Calculated properties

Si40O40N18C10H14 model of amorphous SiOCN with 11 at.% hydrogen, reaction Si-N + CH3OH → Si-OCH3 + H-N of one molecule with one Si-N bond, at a single typical bond 1.78 Å long, where the attacked Si has 1 Si–O, 2 Si–N and 1 Si–C bonds and the leaving N has 3 N–Si bonds, the reacting one at 109° and 126° to the others by transition-state theory on r2SCAN+rVV10 (remark: not checked against measurements; the glass is a bond-switching model; the attacked bond doesn't fully break; a higher saddle may lie on the way; no tunnelling or back reaction) => log10 of the prefactor in s⁻¹ (including the zero-point term, 25 °C) 14.0, log10 of the rate constant in s⁻¹ (once the molecule is beside the bond, 400 °C) -4.5, log10 of the rate per bond in s⁻¹ (in equilibrium with the gas at 1 bar, 400 °C) -12.6, log10 of the prefactor in s⁻¹ (including the zero-point term, 400 °C) 12.9, log10 of the rate constant in s⁻¹ (once the molecule is beside the bond, 900 °C) 2.6, log10 of the rate per bond in s⁻¹ (in equilibrium with the gas at 1 bar, 900 °C) -5.7
As2Se3 with an amorphous structure, reaction Se-Se + H2 → Se-H + H-Se of one molecule with one Se-Se bond, one 2.36 Å bond taken as representative, with the attacked Se bonded to 1 Se and 1 As and the leaving Se bonded to 1 Se and 1 As at an angle of 97° to the bond by transition-state theory on r2SCAN+rVV10 (remark: not checked against measurements; a learned potential made the glass; other bonds change too; no tunnelling or back reaction) => log10 of the prefactor in s⁻¹ (including the zero-point term, 900 °C) 12.0